TPSS run on YZrInGa (space group P4mm, tetragonal), in the ScZrInGa lattice finished: mean density of states in a window of roughly ±0.2 eV centred on EF = 0.833 states/eV per atom
PBEsol run on Ta6Zn2GaAl3 (space group C2, monoclinic) finished: mean density of states in a window of roughly ±0.4 eV centred on EF = 0.423 states/eV per atom, highest Γ-point phonon frequency of the simulation cell = 378.1 cm-1, energy of mixing ΔE_mix (reference states: Ta2ZnAl and Ta2GaAl, both in space group Amm2) = -10.04 meV/atom
r2SCAN run on K2AuCuTe2 (space group C2/m) finished: hole eff. mass (directional harmonic avg.) = 0.361 m_e
HSE06 run on Ga3P2As (space group Imm2, orthorhombic) finished: calculated lowest direct band-gap energy E_dir = 2.298 eV